Calculated properties

- BiSbPo in P3m1: HSE06, intrinsic part, bands filled at 300 K spin Hall conductivity (HSE06) 735 ħ/e S/cm, unconventional spin Hall conductivity (HSE06, spin polarisation along the spin flow) 137 ħ/e S/cm